First-principles data

gaseous CF3CH2OH, name: 2,2,2-trifluoroethanol by ωB97X-D3(BJ) => internuclear distance of the C–O bond 1.403 Å, internuclear distance of the O–H bond 0.963 Å, smallest carbon-hydrogen bond distance 1.091 Å, max. C-H bond distance 1.096 Å, distance between the C atoms 1.521 Å, internuclear distance of the C–F bond 1.344 Å
gaseous Hdmamp, name: 1-dimethylamino-2-methyl-2-propanol by ωB97X-D3(BJ) => internuclear distance of the C–O bond 1.429 Å, internuclear distance of the O–H bond 0.970 Å
gaseous dmamp, name: 1-dimethylamino-2-methyl-2-propoxyl radical by ωB97X-D3(BJ) => internuclear distance of the C–O bond 1.350 Å
gaseous dmamp⁻, singlet, anion of: 1-dimethylamino-2-methyl-2-propoxyl radical by ωB97X-D3(BJ) => internuclear distance of the C–O bond 1.356 Å